* CdZnGe2P4 in I-4: r²SCAN volume per atom 21 A^3/atom
* Hf3Si in I-4: r²SCAN volume per atom 20 A^3/atom